rev-vdW-DF2 predicts that the dissociation step *Ru(CH2CHCHCH2)(CO)3 → *Ru(CO)3 + *CH2CHCHCH2 on H/Ru(0001) with 10.1 H atoms per nm² already on the surface (supercell area of 1.59 nm²) (remark: this method missed its lab check on clean surfaces' barriers; a ligand is bound by another atom than usual; the barrier may be too high, as the path starts above the reactants' lowest state; the search may have missed a lower arrangement of the layer; no saddle was found on the path) has an energy of the proposed path's top above the adsorbed reactant of 0.86 eV.

HSE06 on r2SCAN geometries gives a Ga atom (neighbours O at 1.82, 1.89 and 1.94 Å; H at 1.60 Å; nearest metal Zn at 3.19 Å; 1.6 Å from the defect) at an O vacancy holding one H (charge -1; as H on metal; the missing O was bonded to 1 In, 1 Ga and 1 Zn; nearest metals Ga at 1.8 Å, Zn at 2.1 Å, In at 2.6 Å, Zn at 3.0 Å and Ga at 3.2 Å) in amorphous In-Ga-Zn-O (In:Ga:Zn = 1:2:1) (remark: such values missed their lab check; a learned potential made the glass; it may ionize in a larger cell; metals trap two of the electrons, and in HSE06 such forms are almost never as stable as charge +1) a quadrupole coupling C_Q of ⁷¹Ga of -24.7 MHz and a field-gradient asymmetry η of 0.68.

RPBE on rescaled r2SCAN geometries predicts that an O interstitial (O_i) in hexagonal NbB2 [P6/mmm] (O2 partial pressure of 1 bar, provided no compound precipitates) (remark: not checked against measurements; the real crystal is probably full of vacancies, unlike this ideal one) has a log10 of the solubility in O atoms per host atom (100 °C) of -34.4, a log10 of the solubility in O atoms per host atom (400 °C) of -21.2 and a log10 of the solubility in O atoms per host atom (800 °C) of -15.1.

r2SCAN+rVV10//rev-vdW-DF2 gives the reaction Hf(cyclo[CCHCHCHCH])(N(CH3)2)3* → Hf(N(CH3)2)3* + cyclo[CCHCHCHCH]* on Si-terminated HfSi(210) (axes b < c < a) (remark: the same calculation in rev-vdW-DF2 missed its lab check; an adsorbate's ring lies on the surface, and has nearly left its metal) an activation barrier from the adsorbed reactant of 0.97 eV.